## monoclinic Au1 Cu2 Pd3 Sn8 (space group Pm, no. 6)
PBEsol results
density of states within about 0.4 eV of the Fermi level: 0.382 states/eV per atom
energy of mixing from Pd2CuSn4 and Au2CuSn4 in the R-3m structure: -1.008 meV/atom

## monoclinic As2 Ba4 N1 P1 Zn2 (space group Pm, no. 6)
PBEsol results
bulk modulus: 40 GPa